DFT results

Formula, Symmetry, Theory, Volume per atom [Å³ per atom]
LuLiP2S6, "C2/c, #15", r2SCAN+rVV10, 22.4